[r²SCAN] Sr2AgGa4Sn3 [#115]: average partial charge on strontium by Bader partitioning = 1.42 e, average partial charge on silver by Bader partitioning = -0.56 e, average partial charge on gallium by Bader partitioning = -0.23 e, average partial charge on tin by Bader partitioning = -0.46 e
[r²SCAN] ZrNb2N [#129]: average partial charge on zirconium by Bader partitioning = 1.79 e, average partial charge on niobium by Bader partitioning = 0.06 e, average partial charge on nitrogen by Bader partitioning = -1.92 e
[r2SCAN+rVV10] C8H20N2NiO6 [#14]: average partial charge on nitrogen by Bader partitioning = -1.15 e, average partial charge on hydrogen by Bader partitioning = 0.18 e, average partial charge on nickel by Bader partitioning = 1.28 e, average partial charge on carbon by Bader partitioning = 0.62 e, average partial charge on oxygen by Bader partitioning = -1.24 e
[r2SCAN+rVV10] C24H10F10Hg [#2]: average partial charge on mercury by Bader partitioning = 0.67 e, average partial charge on carbon by Bader partitioning = 0.23 e, average partial charge on hydrogen by Bader partitioning = 0.06 e, average partial charge on fluorine by Bader partitioning = -0.68 e
[r²SCAN] TaMo2Cr [#216]: average partial charge on tantalum by Bader partitioning = 0.51 e, average partial charge on molybdenum by Bader partitioning = -0.28 e, average partial charge on chromium by Bader partitioning = 0.04 e
[r²SCAN] IrAl4Ge [#141]: average partial charge on iridium by Bader partitioning = -4.96 e, average partial charge on aluminum by Bader partitioning = 1.87 e, average partial charge on germanium by Bader partitioning = -2.54 e
[r²SCAN] RhIrAl2 [#225]: average partial charge on rhodium by Bader partitioning = -1.65 e, average partial charge on iridium by Bader partitioning = -2.77 e, average partial charge on aluminum by Bader partitioning = 2.21 e
[r²SCAN] La4PtGa3 [Pmm2]: average partial charge on lanthanum by Bader partitioning = 1.29 e, average partial charge on platinum by Bader partitioning = -1.77 e, average partial charge on gallium by Bader partitioning = -1.12 e
[r²SCAN] Y2Zr4Al3C3 [#15]: average partial charge on yttrium by Bader partitioning = 1.69 e, average partial charge on zirconium by Bader partitioning = 1.55 e, average partial charge on aluminum by Bader partitioning = -1.05 e, average partial charge on carbon by Bader partitioning = -2.15 e
[r²SCAN] La2Cu3Zn [Fmmm]: average partial charge on lanthanum by Bader partitioning = 1.40 e, average partial charge on copper by Bader partitioning = -0.75 e, average partial charge on zinc by Bader partitioning = -0.56 e
[r²SCAN] FrS2AtO8 [#12]: average partial charge on francium by Bader partitioning = 0.95 e, average partial charge on sulfur by Bader partitioning = 4.01 e, average partial charge on astatine by Bader partitioning = 1.87 e, average partial charge on oxygen by Bader partitioning = -1.36 e
[r2SCAN+rVV10] TlYGa2I6 [#146]: average partial charge on thallium by Bader partitioning = 0.62 e, average partial charge on yttrium by Bader partitioning = 1.96 e, average partial charge on gallium by Bader partitioning = 0.56 e, average partial charge on iodine by Bader partitioning = -0.62 e
[r2SCAN+rVV10] NaSr2InCl6 [#146]: average partial charge on sodium by Bader partitioning = 0.89 e, average partial charge on strontium by Bader partitioning = 1.63 e, average partial charge on indium by Bader partitioning = 0.79 e, average partial charge on chlorine by Bader partitioning = -0.82 e
[r²SCAN] Fe3Ga [I4/mmm]: average partial charge on iron by Bader partitioning = 0.03 e, average partial charge on gallium by Bader partitioning = -0.08 e
[r2SCAN+rVV10] platinum ditelluride (PtTe2) [#62]: average partial charge on platinum by Bader partitioning = -0.46 e, average partial charge on tellurium by Bader partitioning = 0.23 e
[r²SCAN] Ni2Zr3B2N3 [#139]: average partial charge on nickel by Bader partitioning = -0.24 e, average partial charge on zirconium by Bader partitioning = 2.03 e, average partial charge on boron by Bader partitioning = 0.28 e, average partial charge on nitrogen by Bader partitioning = -2.05 e
[r²SCAN] Sn2OF2 [P42/nmc]: average partial charge on tin by Bader partitioning = 1.50 e, average partial charge on oxygen by Bader partitioning = -1.32 e, average partial charge on fluorine by Bader partitioning = -0.84 e
[r²SCAN] La2Cu2Zn [#15]: average partial charge on lanthanum by Bader partitioning = 1.17 e, average partial charge on copper by Bader partitioning = -0.83 e, average partial charge on zinc by Bader partitioning = -0.68 e
[r2SCAN+U+rVV10] SrAgMnCl6 [#163]: average partial charge on silver by Bader partitioning = 0.79 e, average partial charge on strontium by Bader partitioning = 1.63 e, average partial charge on manganese by Bader partitioning = 1.53 e, average partial charge on chlorine by Bader partitioning = -0.66 e
[r2SCAN+rVV10] CsTl2In3Br6 [C2/m]: average partial charge on cesium by Bader partitioning = 0.81 e, average partial charge on thallium by Bader partitioning = 0.67 e, average partial charge on indium by Bader partitioning = 0.71 e, average partial charge on bromine by Bader partitioning = -0.71 e
[r2SCAN+rVV10] Y3Ag3TiSe8 [R-3m]: average partial charge on silver by Bader partitioning = 0.45 e, average partial charge on yttrium by Bader partitioning = 1.94 e, average partial charge on titanium by Bader partitioning = 1.79 e, average partial charge on selenium by Bader partitioning = -1.12 e
[r²SCAN] La12Ni6Te [#204]: average partial charge on lanthanum by Bader partitioning = 0.88 e, average partial charge on nickel by Bader partitioning = -1.42 e, average partial charge on tellurium by Bader partitioning = -1.55 e
[r2SCAN+rVV10] C11H15NO2 [#4]: average partial charge on carbon by Bader partitioning = 0.16 e, average partial charge on hydrogen by Bader partitioning = 0.12 e, average partial charge on oxygen by Bader partitioning = -1.19 e, average partial charge on nitrogen by Bader partitioning = -1.10 e
[r²SCAN] SrRhPd2Ga4 [#166]: average partial charge on strontium by Bader partitioning = 1.37 e, average partial charge on rhodium by Bader partitioning = -0.69 e, average partial charge on palladium by Bader partitioning = -0.78 e, average partial charge on gallium by Bader partitioning = 0.22 e
[r2SCAN+rVV10] C15HClF10N2O2 [Cmc21]: average partial charge on carbon by Bader partitioning = 0.77 e, average partial charge on hydrogen by Bader partitioning = 0.17 e, average partial charge on oxygen by Bader partitioning = -1.18 e, average partial charge on nitrogen by Bader partitioning = -1.28 e, average partial charge on chlorine by Bader partitioning = -0.22 e, average partial charge on fluorine by Bader partitioning = -0.66 e
[r²SCAN] Zr2VAu [#123]: average partial charge on zirconium by Bader partitioning = 1.03 e, average partial charge on vanadium by Bader partitioning = -0.38 e, average partial charge on gold by Bader partitioning = -1.67 e
[r2SCAN+rVV10] Bi3SCl7 [P3m1]: average partial charge on bismuth by Bader partitioning = 1.65 e, average partial charge on sulfur by Bader partitioning = -0.81 e, average partial charge on chlorine by Bader partitioning = -0.59 e
[r²SCAN] Y3Ag3Zn2 [P-62m]: average partial charge on yttrium by Bader partitioning = 1.63 e, average partial charge on silver by Bader partitioning = -0.95 e, average partial charge on zinc by Bader partitioning = -1.01 e
[r²SCAN] Sc6Rh7Ga16 [Fm-3m]: average partial charge on scandium by Bader partitioning = 1.50 e, average partial charge on rhodium by Bader partitioning = -1.21 e, average partial charge on gallium by Bader partitioning = -0.03 e
[r²SCAN] La3YSn12 [#123]: average partial charge on lanthanum by Bader partitioning = 1.34 e, average partial charge on yttrium by Bader partitioning = 1.57 e, average partial charge on tin by Bader partitioning = -0.47 e
[r²SCAN] copper(I) arsenide (Cu3As) [#59]: average partial charge on copper by Bader partitioning = 0.16 e, average partial charge on arsenic by Bader partitioning = -0.49 e
[r2SCAN+rVV10] Li3PaNp2Te6 [#12]: average partial charge on lithium by Bader partitioning = 0.91 e, average partial charge on protactinium by Bader partitioning = 1.81 e, average partial charge on neptunium by Bader partitioning = 1.59 e, average partial charge on tellurium by Bader partitioning = -1.28 e